First-principles data

Formula & Symmetry & System & Theory & Remark & Result \\
\hline
α-Al2O3 & R-3c & Si on Al's site next to interstitial O & HSE06 hybrid DFT & - & metastable trap level E$_t$ − E$_v$ (+/0) 4.36 eV; metastable trap depth E$_c$ − E$_t$ (+/0) 3.74 eV; metastable trap level E$_t$ − E$_v$ (0/-) 3.49 eV; metastable trap depth E$_c$ − E$_t$ (0/-) 4.62 eV; metastable trap level E$_t$ − E$_v$ (-/2-) 7.37 eV; metastable trap depth E$_c$ − E$_t$ (-/2-) 0.74 eV \\
orthorhombic CrWO$_4$(111) & Cmmm, no. 65 & terminated by 2 O over CrW, from the bulk band edges & HSE06 hybrid DFT & - & ionization potential (IP) 5.24 eV \\
Ti4C3N & R-3m & (01-18) surface, ending in Ti4C3N over Ti4C3N & r2SCAN meta-GGA & - & γ$_{surf}$ 1.66 J/m² \\
rock-salt yttrium monotelluride(111) & Fm-3m, no. 225 & terminated by half a plane of Y over Te & r2SCAN+rVV10 & - & E$_{vac}$ − E$_F$ 3.04 eV \\
wurtzite aluminum nitride & - & cobalt replacing aluminum (Co$_{Al}$) & r2SCAN with HSE06 band edges & - & trap level E$_t$ − E$_v$ (-/2-) 5.40 eV; trap depth E$_c$ − E$_t$ (-/2-) 0.20 eV \\
CaAg2O4 & I41/a & - & r2SCAN with HSE06 band edges & only lower bounds & p-type pinning level above the valence band edge 0.40 eV; E$_C$ − E$_F$ at the n-type dopability limit -1.24 eV \\
wolframite-type magnesium tungsten oxide & - & lithium replacing magnesium (Li$_{Mg}$), in the growth regime where the defect forms most readily & r2SCAN with HSE06 band edges & further charges may be stable & formation energy ΔE$_f$ with the Fermi level at the center of the bandgap 0.44 eV \\
orthorhombic antimony(III,V) oxide (SbO$_2$) & Pnna, no. 52 & (010)-oriented surface, terminated by half a plane of Sb over O & r2SCAN meta-GGA & - & directionally averaged tensile surface stress -0.6 N/m \\